Computed values

At the DD-RSH-CAM level, a S monovacancy (VS) in Ag2CdSiSe3S (Cm) shows an E(2+/0) - E_VBM of 0.53 eV, an E_CBM - E(2+/0) of 1.38 eV, an E(0/−) - E_VBM of 1.62 eV and an E_CBM - E(0/−) of 0.29 eV.